Computed values

DFT-PBEsol run on ordered Cd₀.₅Hg₀.₅S₀.₅Se₀.₅ [R3m, rhombohedral] finished: modulus of rigidity (Hill average) = 15.49 GPa, Young's modulus (Voigt–Reuss–Hill average) = 42.52 GPa, second-order elastic constant C11 = 81.54 GPa, second-order elastic constant C12 = 44.80 GPa, second-order elastic constant C13 = 40.04 GPa, second-order elastic constant C33 = 87.64 GPa
DFT-PBEsol run on CaGeP₂O₈ [C2/m, monoclinic] finished: modulus of rigidity (Hill average) = 61.50 GPa, Young's modulus (Voigt–Reuss–Hill average) = 149.1 GPa, Poisson's ratio (Voigt–Reuss–Hill average) = 0.212, isotropic aggregate VP = 6.817 km s⁻¹, isotropic aggregate VS = 4.120 km s⁻¹
PET-OMAD-S (machine-learned potential) run on MgY₂Ag [Fm3̄m, cubic] finished: modulus of rigidity (Hill average) = 21.55 GPa, Young's modulus (Voigt–Reuss–Hill average) = 56.98 GPa, second-order elastic constant C11 = 67.70 GPa, second-order elastic constant C12 = 46.06 GPa, second-order elastic constant C44 = 34.09 GPa, Poisson's ratio (Voigt–Reuss–Hill average) = 0.322
DFT-PBEsol run on Sc4LaBi3O12 [P1] finished: modulus of rigidity (Hill average) = 62.35 GPa, Young's modulus (Voigt–Reuss–Hill average) = 157.8 GPa, ω_max(Γ) of the simulation cell = 670.9 cm^-1, mixing energy relative to ScBiO₃ and ScLaO₃ in the Cc structure = 4.443 meV per atom, Poisson's ratio (Voigt–Reuss–Hill average) = 0.266, isotropic aggregate VP = 5.271 km s⁻¹
PET-MAD-S 1.6 (machine-learned potential) run on LiTaN₂ [I4̄2d, tetragonal] finished: modulus of rigidity (Hill average) = 43.10 GPa, Young's modulus (Voigt–Reuss–Hill average) = 110.0 GPa, second-order elastic constant C11 = 107.4 GPa, second-order elastic constant C12 = 53.42 GPa, second-order elastic constant C13 = 69.91 GPa, second-order elastic constant C33 = 156.8 GPa
PET-OMAD-S (machine-learned potential) run on Ti6P [P-31m] finished: modulus of rigidity (Hill average) = 41.95 GPa, Young's modulus (Voigt–Reuss–Hill average) = 111.4 GPa, second-order elastic constant C11 = 185.5 GPa, second-order elastic constant C12 = 71.39 GPa, second-order elastic constant C13 = 67.66 GPa, second-order elastic constant C33 = 185.4 GPa
MACE-MPA-0 (machine-learned potential) run on La₂CaAl [P4/mmm, tetragonal] finished: modulus of rigidity (Hill average) = 12.91 GPa, Young's modulus (Voigt–Reuss–Hill average) = 33.72 GPa, second-order elastic constant C11 = 47.82 GPa, second-order elastic constant C12 = 11.24 GPa, second-order elastic constant C13 = 26.90 GPa, second-order elastic constant C33 = 35.90 GPa
PET-OMat-S (machine-learned potential) run on InGaAlN₃ [P3m1, trigonal] finished: modulus of rigidity (Hill average) = 86.54 GPa, Young's modulus (Voigt–Reuss–Hill average) = 218.3 GPa, second-order elastic constant C11 = 283.1 GPa, second-order elastic constant C12 = 87.67 GPa, second-order elastic constant C13 = 72.77 GPa, second-order elastic constant C33 = 341.6 GPa
PET-MAD-S 1.6 (machine-learned potential) run on Rb₂SeI₆ [Fm3̄m, cubic] finished: modulus of rigidity (Hill average) = 5.93 GPa, Young's modulus (Voigt–Reuss–Hill average) = 15.12 GPa, second-order elastic constant C11 = 16.84 GPa, second-order elastic constant C12 = 8.38 GPa, second-order elastic constant C44 = 7.44 GPa, Poisson's ratio (Voigt–Reuss–Hill average) = 0.275
PET-OMat-S (machine-learned potential) run on TiCoIrAl [Pmmm] finished: modulus of rigidity (Hill average) = 80.41 GPa, Young's modulus (Voigt–Reuss–Hill average) = 211.0 GPa, Poisson's ratio (Voigt–Reuss–Hill average) = 0.312, isotropic aggregate VP = 5.454 km s⁻¹, isotropic aggregate VS = 2.849 km s⁻¹, elastic Debye temperature θD = 396.9 K
PET-MAD-S 1.6 (machine-learned potential) run on SnTiF₆ [Fm3̄m, cubic] finished: modulus of rigidity (Hill average) = 13.02 GPa, Young's modulus (Voigt–Reuss–Hill average) = 35.85 GPa, second-order elastic constant C11 = 113.2 GPa, second-order elastic constant C12 = 15.89 GPa, second-order elastic constant C44 = 3.00 GPa, Poisson's ratio (Voigt–Reuss–Hill average) = 0.376
PET-MAD-S 1.6 (machine-learned potential) run on TiNb₂CN₂ [I4/mmm, tetragonal] finished: modulus of rigidity (Hill average) = 126.7 GPa, Young's modulus (Voigt–Reuss–Hill average) = 324.1 GPa, second-order elastic constant C11 = 410.1 GPa, second-order elastic constant C12 = 263.2 GPa, second-order elastic constant C13 = 98.08 GPa, second-order elastic constant C33 = 467.9 GPa